DFT results

formula  space group  method  remark  calculated bandgap [eV]
LaHS  P6_3/mmc, hexagonal  DFT-r2SCAN  -  2.68
CuTbSrSe3  Cmcm, orthorhombic  DFT-HSE06  4f levels left out  1.85